1. (110) YRu4Sn6 surface (space group I-42m), YRu2Sn2-terminated, with RuSn beneath: r2SCAN meta-GGA vacuum work function 4.11 eV
2. (001) CuV6O15 surface (space group P-1), terminated by 2 V, with O, O, O, O, O, O, O, O, 2 V, Cu, 2 O, 2 O, 2 O, 2 V and V2O2 beneath: r2SCAN meta-GGA vacuum work function 4.21 eV
3. (20-1) Sc3NiSi3 surface (space group C2/m), Sc-terminated, with ScSi beneath: r2SCAN meta-GGA vacuum work function 3.02 eV
4. (11-21) UPdGa surface (space group P-62m), PdGa-terminated, with U beneath: r2SCAN meta-GGA vacuum work function 3.79 eV
5. (103) SrCo2Ge2 surface (space group I4/mmm), Co-terminated, with Ge beneath: r2SCAN meta-GGA vacuum work function 3.63 eV
6. (11-20) SnBi3 surface (space group R-3m), terminated by 2 Bi, with SnBi beneath: r²SCAN+rVV10 vacuum work function 4.19 eV
7. (103) LaNiRuB2 surface (space group I-4m2), Ni-terminated, with LaB2 beneath: r2SCAN meta-GGA vacuum work function 3.52 eV
8. (100) Nb4NiP surface (space group P4/mcc), P-terminated, with Nb beneath: r2SCAN meta-GGA vacuum work function 4.45 eV
9. (101) Sr3Fe2O7 surface (space group I4/mmm), FeO-terminated, with O and Sr beneath: r2SCAN meta-GGA vacuum work function 3.97 eV
10. (110) L21 ScCu2Al surface, ScCu2Al-terminated, with ScCu2Al beneath: r2SCAN meta-GGA vacuum work function 3.83 eV
11. Ni5Sb2 (space group C2/m), (100) surface, ending in 2 Ni over NiSb, NiSb, 2 Ni and 2 Ni: r2SCAN meta-GGA vacuum work function 4.38 eV
12. LuCo2Ge2 (space group I4/mmm), (101) surface, ending in half a plane of Lu over Co: r2SCAN meta-GGA vacuum work function 3.68 eV